First-principles data

crystal & space group & case & method & remark & result \\
\hline
Ti$_4$CrWAl$_2$Ga$_2$ & P2/m & 2 + 2 superlattice & GGA-PBEsol & - & electronic DOS in a window of about ±0.4 eV centered on the Fermi energy 0.711 states/eV per atom; spin polarisation near the Fermi level -16.01 %; largest single-site spin moment (m$_{max}$) 2.670 μ_B \\
Ta$_5$VAu$_2$ & P$\bar{4}$m2 & - & rMS-RPBEl & - & electronic DOS in a window of about ±0.4 eV centered on the Fermi energy 0.963 states/eV per atom; spin polarisation near the Fermi level 12.92 %; largest single-site spin moment (m$_{max}$) 1.399 μ_B \\
Ru$_3$P$_2$ & P$\bar{3}$m1 & - & LAK & - & electronic DOS in a window of about ±0.4 eV centered on the Fermi energy 0.518 states/eV per atom \\
ordered LaCuZn$_2$Si$_{0.5}$Ge$_{0.5}$ & Pmm2 & 1 + 1 superlattice & AM05 & - & electronic DOS in a window of about ±0.4 eV centered on the Fermi energy 0.382 states/eV per atom \\
La$_2$PdPtGa$_2$N$_2$ & P$\bar{4}$m2 & 1 + 1 superlattice & HSE & - & electronic DOS in a window of about ±0.4 eV centered on the Fermi energy 0.246 states/eV per atom \\
CoRuNiAl & P4/mmm & 2 + 2 superlattice & TM & - & electronic DOS in a window of about ±0.4 eV centered on the Fermi energy 0.898 states/eV per atom; spin polarisation near the Fermi level -16.76 %; largest single-site spin moment (m$_{max}$) 1.183 μ_B \\
Hf$_3$Ru$_2$Ir & P4/mmm & - & v2-sregTM & - & electronic DOS in a window of about ±0.4 eV centered on the Fermi energy 0.552 states/eV per atom \\
W2CoIr & Pmma & 1 + 1 superlattice & GGA-PBEsol & - & electronic DOS in a window of about ±0.4 eV centered on the Fermi energy 0.809 states/eV per atom \\
TaNb$_2$Si$_2$ & P4/mbm & - & DFT-LDA & - & electronic DOS in a window of about ±0.4 eV centered on the Fermi energy 0.562 states/eV per atom \\
Ti$_2$As & I4/mmm & - & GGA-PBEsol & - & electronic DOS in a window of about ±0.4 eV centered on the Fermi energy 0.732 states/eV per atom \\
OsRuAl$_4$ & P2$_1$/c & 2 + 2 superlattice & r²SCAN & doubtful: differences from other cells or methods may come from unequal k-meshes, smearings or other settings & electronic DOS in a window of about ±0.4 eV centered on the Fermi energy 0.354 states/eV per atom \\
Mo$_6$RhGa & Pm$\bar{3}$ & - & r²SCAN+rVV10 & - & electronic DOS in a window of about ±0.4 eV centered on the Fermi energy 0.879 states/eV per atom \\
Ti$_2$Cr & I4/mmm & - & GGA-PBEsol & - & electronic DOS in a window of about ±0.4 eV centered on the Fermi energy 1.639 states/eV per atom \\
TaTiCo6 & I4mm & 1 + 1 superlattice & vdW-DF-C09 & - & electronic DOS in a window of about ±0.4 eV centered on the Fermi energy 1.344 states/eV per atom; spin polarisation near the Fermi level -9.04 %; largest single-site spin moment (m$_{max}$) 0.361 μ_B \\
HfVS$_4$ & P$\bar{3}$m1 & - & GGA-PBEsol & - & electronic DOS in a window of about ±0.4 eV centered on the Fermi energy 0.418 states/eV per atom; spin polarisation near the Fermi level 79.39 %; largest single-site spin moment (m$_{max}$) 1.414 μ_B \\
1T-NbTe$_2$ & - & - & optPBE-vdW & - & electronic DOS in a window of about ±0.4 eV centered on the Fermi energy 0.618 states/eV per atom \\